First-principles data

Tl₅Se₂Br (I4/mcm); r2SCAN+rVV10; hole effective mass in the heaviest direction: 0.38 m_e; splitting between the top two valence bands at the VBM: 0.22 eV; minimum CB to CB+1 separation ΔE_min around the CBM: 0.41 eV; minimum energy spacing between the highest and second-highest valence bands near the band edge: 0.15 eV
InSiHS (P2₁/m); r2SCAN+rVV10; hole effective mass in the heaviest direction: 2.34 m_e; splitting between the top two valence bands at the VBM: 0.17 eV; minimum CB to CB+1 separation ΔE_min around the CBM: 0.91 eV; minimum energy spacing between the highest and second-highest valence bands near the band edge: 0.09 eV; energy separation between the CBM and the opposite-spin conduction band edge: 0.00 eV; magnitude of the exchange splitting of the valence band edge: 0.00 eV
lithium thiophosphate (I4̄3m); r2SCAN+rVV10; hole effective mass in the heaviest direction: 1.06 m_e; splitting between the top two valence bands at the VBM: 0.00 eV; minimum same-k energy spacing from the lowest conduction band to the next near the conduction band minimum: 1.89 eV; minimum energy spacing between the highest and second-highest valence bands near the band edge: 0.00 eV
CuLaTeS (P2₁/c); DFT-r2SCAN; hole effective mass in the heaviest direction: 0.96 m_e; splitting between the top two valence bands at the VBM: 0.02 eV; minimum CB to CB+1 separation ΔE_min around the CBM: 0.92 eV; minimum energy spacing between the highest and second-highest valence bands near the band edge: 0.00 eV; N_v*K* (holes): 1.5
ordered MoTe₁.₅Se₀.₅ (P3m1); r2SCAN+rVV10 (remark: or more); hole effective mass in the heaviest direction: 50 m_e
otavite (CdCO3) (R-3c); DFT-r2SCAN; hole effective mass in the heaviest direction: 3.41 m_e; splitting between the top two valence bands at the VBM: 0.79 eV; minimum same-k energy spacing from the lowest conduction band to the next near the conduction band minimum: 1.38 eV; minimum energy spacing between the highest and second-highest valence bands near the band edge: 0.31 eV
Y₂AgNaS₄ (R3̄m); DFT-r2SCAN; hole effective mass in the heaviest direction: 1.43 m_e; splitting between the top two valence bands at the VBM: 0.00 eV; N_v*K* (holes): 8.0
KCuBeSiSe4 (Ama2); r2SCAN+rVV10 (remark: or more); hole effective mass in the heaviest direction: 50 m_e
GaBN₂ (R3̄m); DFT-r2SCAN; hole effective mass in the heaviest direction: 0.869 m_e; splitting between the top two valence bands at the VBM: 2.66 eV
AuMn₂NaAs₂ (I4mm); r2SCAN+rVV10; hole effective mass in the heaviest direction: 1.41 m_e; splitting between the top two valence bands at the VBM: 0.24 eV; minimum CB to CB+1 separation ΔE_min around the CBM: 0.38 eV; minimum energy spacing between the highest and second-highest valence bands near the band edge: 0.17 eV
ScRhTe (F-43m); DFT-r2SCAN; hole effective mass in the heaviest direction: 0.31 m_e; splitting between the top two valence bands at the VBM: 0.00 eV; minimum CB to CB+1 separation ΔE_min around the CBM: 0.52 eV; minimum energy spacing between the highest and second-highest valence bands near the band edge: 0.00 eV; r2SCAN mean effective mass m* of the heavier carrier type: 0.53 m_e; contrast between the preferred directions of electrons and holes with the r2SCAN functional: 1.0
Ac₂O₂Te (P3̄m1); r2SCAN+rVV10; hole effective mass in the heaviest direction: 3.60 m_e; splitting between the top two valence bands at the VBM: 0.00 eV; minimum CB to CB+1 separation ΔE_min around the CBM: 2.57 eV; minimum energy spacing between the highest and second-highest valence bands near the band edge: 0.00 eV; energy separation between the CBM and the opposite-spin conduction band edge: 0.00 eV; magnitude of the exchange splitting of the valence band edge: 0.00 eV
SnWO4 (C2/c); DFT-r2SCAN; hole effective mass in the heaviest direction: 2.39 m_e; splitting between the top two valence bands at the VBM: 1.18 eV; minimum CB to CB+1 separation ΔE_min around the CBM: 0.10 eV; minimum energy spacing between the highest and second-highest valence bands near the band edge: 0.68 eV
cadmium hydroxybromide (P6₃mc); r2SCAN+rVV10; hole effective mass in the heaviest direction: 23.76 m_e; splitting between the top two valence bands at the VBM: 0.00 eV; minimum CB to CB+1 separation ΔE_min around the CBM: 2.28 eV; minimum energy spacing between the highest and second-highest valence bands near the band edge: 0.00 eV; avg. intralayer electron eff. mass: 0.29 m_e
Ag₂BaSe₂ (I4/mmm); r2SCAN+rVV10; hole effective mass in the heaviest direction: 1.24 m_e; splitting between the top two valence bands at the VBM: 0.72 eV; minimum CB to CB+1 separation ΔE_min around the CBM: 0.26 eV; minimum energy spacing between the highest and second-highest valence bands near the band edge: 0.10 eV; energy separation between the CBM and the opposite-spin conduction band edge: 0.00 eV; magnitude of the exchange splitting of the valence band edge: 0.00 eV
thorium brannerite (ThTi₂O₆); r2SCAN+rVV10; hole effective mass in the heaviest direction: 3.77 m_e; splitting between the top two valence bands at the VBM: 0.48 eV; minimum CB to CB+1 separation ΔE_min around the CBM: 0.27 eV; minimum energy spacing between the highest and second-highest valence bands near the band edge: 0.18 eV
HgAgPS₄ (Pc); DFT-r2SCAN; hole effective mass in the heaviest direction: 1.62 m_e; splitting between the top two valence bands at the VBM: 0.43 eV; minimum same-k energy spacing from the lowest conduction band to the next near the conduction band minimum: 0.29 eV; minimum energy spacing between the highest and second-highest valence bands near the band edge: 0.29 eV
Bi₂IrCoZr₂ (P4̄m2); r2SCAN+rVV10; hole effective mass in the heaviest direction: 0.91 m_e; splitting between the top two valence bands at the VBM: 0.00 eV; minimum CB to CB+1 separation ΔE_min around the CBM: 0.68 eV; minimum energy spacing between the highest and second-highest valence bands near the band edge: 0.00 eV; average effective mass of the heavier carrier: 1.38 m_e
InNaRb₂I₆ (Fm3̄m); r2SCAN+rVV10; hole effective mass in the heaviest direction: 1.25 m_e; splitting between the top two valence bands at the VBM: 0.00 eV; minimum CB to CB+1 separation ΔE_min around the CBM: 2.95 eV; minimum energy spacing between the highest and second-highest valence bands near the band edge: 0.00 eV; energy separation between the CBM and the opposite-spin conduction band edge: 0.00 eV; magnitude of the exchange splitting of the valence band edge: 0.00 eV
HfCuTlSe₃ (Cmcm); a calculation of effective masses (r2SCAN on HSE06's structure, without spin-orbit coupling) (remark: or more); hole effective mass in the heaviest direction: 50 m_e
BaSb₂O₄ (C2/m); DFT-r2SCAN; hole effective mass in the heaviest direction: 33.71 m_e; splitting between the top two valence bands at the VBM: 0.39 eV; minimum CB to CB+1 separation ΔE_min around the CBM: 0.32 eV; minimum energy spacing between the highest and second-highest valence bands near the band edge: 0.08 eV; average effective mass of the heavier carrier: 1.61 m_e; electron–hole mass asymmetry (larger mean mass divided by smaller): 1.07
WSnCu₆Se₈ (F4̄3m); DFT-r2SCAN; hole effective mass in the heaviest direction: 0.95 m_e; splitting between the top two valence bands at the VBM: 0.00 eV; minimum CB to CB+1 separation ΔE_min around the CBM: 0.87 eV; minimum energy spacing between the highest and second-highest valence bands near the band edge: 0.00 eV; average effective mass of the heavier carrier: 0.95 m_e
MgMn2As2 (P-3m1); r2SCAN+rVV10; hole effective mass in the heaviest direction: 1.72 m_e; splitting between the top two valence bands at the VBM: 0.19 eV; minimum CB to CB+1 separation ΔE_min around the CBM: 0.09 eV; minimum energy spacing between the highest and second-highest valence bands near the band edge: 0.10 eV
KCuO (Cmcm); a calculation of effective masses (r2SCAN on HSE06's structure, without spin-orbit coupling) (remark: or more); hole effective mass in the heaviest direction: 50 m_e
6H-PbI2 (P3m1); r2SCAN+rVV10; hole effective mass in the heaviest direction: 1.38 m_e; splitting between the top two valence bands at the VBM: 0.48 eV; minimum CB to CB+1 separation ΔE_min around the CBM: 0.01 eV; minimum energy spacing between the highest and second-highest valence bands near the band edge: 0.08 eV; average effective mass of the heavier carrier: 1.15 m_e; electron–hole mass asymmetry (larger mean mass divided by smaller): 2.96
Sc3AsSe2Br2 (Immm); a calculation of effective masses (r2SCAN on HSE06+D3's structure, without spin-orbit coupling) (remark: or more); hole effective mass in the heaviest direction: 50 m_e
Rb3ScP2 (Ibam); DFT-r2SCAN; hole effective mass in the heaviest direction: 5.10 m_e; hole density-of-states effective mass: 1.18 m_e; splitting between the top two valence bands at the VBM: 0.73 eV; minimum energy spacing between the highest and second-highest valence bands near the band edge: 0.43 eV
AlGeSe (P3̄m1); a calculation of effective masses (r2SCAN on HSE06+D3's structure, without spin-orbit coupling) (remark: or more); hole effective mass in the heaviest direction: 50 m_e
Mn₃As₂ (P4₂/nmc); r2SCAN+rVV10; hole effective mass in the heaviest direction: 27.58 m_e; splitting between the top two valence bands at the VBM: 0.00 eV; minimum CB to CB+1 separation ΔE_min around the CBM: 0.00 eV; minimum energy spacing between the highest and second-highest valence bands near the band edge: 0.00 eV
Sn2Te3I4 (P-3m1); DFT-r2SCAN; hole effective mass in the heaviest direction: 9.52 m_e; splitting between the top two valence bands at the VBM: 0.34 eV; minimum CB to CB+1 separation ΔE_min around the CBM: 0.40 eV; minimum energy spacing between the highest and second-highest valence bands near the band edge: 0.09 eV; average in-plane electron effective mass (r2SCAN): 0.22 m_e
SnI2 (P-3m1); r2SCAN+rVV10; hole effective mass in the heaviest direction: 1.25 m_e; splitting between the top two valence bands at the VBM: 1.42 eV; minimum CB to CB+1 separation ΔE_min around the CBM: 0.69 eV; minimum energy spacing between the highest and second-highest valence bands near the band edge: 1.30 eV; avg. intralayer electron eff. mass: 0.26 m_e
alpha-GeSe (Pnma); DFT-r2SCAN; hole effective mass in the heaviest direction: 0.88 m_e; splitting between the top two valence bands at the VBM: 0.50 eV; minimum CB to CB+1 separation ΔE_min around the CBM: 1.40 eV; minimum energy spacing between the highest and second-highest valence bands near the band edge: 0.18 eV; average in-plane electron effective mass (r2SCAN): 1.54 m_e